Computed values

The etch step (*Si)Si(OH)3 + H2O2(g) → *Si(OH) + Si(OH)4(g) (H2O2 breaking the last Si-Si back bond; once the site has reacted with 2 H2O) on H-terminated Si(110) (one H per surface Si atom) (1.25 nm² surface cell) was studied in HSE06-D3(BJ)//r²SCAN+rVV10 with a ωB97M-V cluster correction (remark: not checked against measurements), where its ΔE_ads prior to reaction (< 0 when bound) equals -0.50 eV. Within r²SCAN ΔSCF on r²SCAN+rVV10 geometries, a surface Zn atom (bonded to 3 O, and to N of the adsorbate; 1.4 Å below the adsorbate-free surface's top heavy atom) beside intact adsorbed pyridine on hydroxylated wurtzite ZnO(0001), with 5.6 bridging OH per nm² (coverage 0.92 per nm²) (remark: the slab has an unscreened polarization field; the slab's own field lowers the top's lines by roughly 0.2 eV against the substrate's; a bond of the surface opens) is found to have a Zn 2p3/2 CLS relative to the substrate component of 0.32 eV and an initial-state term of ΔE_B(Zn 2p3/2) relative to the substrate line of 0.33 eV. Within RPBE-D3//r²SCAN+rVV10, GaMe3 adsorbed on bare amorphous HfO2 (associative (non-dissociative) adsorption at 0.84 nm⁻²) (remark: not checked against measurements; one small patch, and a learned potential made the glass) is found to have an E_ad (negative values indicate attraction to the surface) of -1.30 eV. Within r²SCAN+rVV10, the band of the bend of OH bonded to Hf and Si (one mode per cell) at the reacting site after the step Hf-O-H* + SiH3(NiPr2) → Hf-O-SiH3* + HNiPr2 (earlier: HfCl4 binds at O-H and loses Cl as HCl, then H2O replaces the grafted group's Cl with OH, releasing HCl (three times)) on SiO2(101) (α-cristobalite, 4.9 single silanols/nm²) (cell area 1.6 nm²) (remark: the product may have lower forms) is found to have an assigned motion's contribution to the vibrational band of 48 %.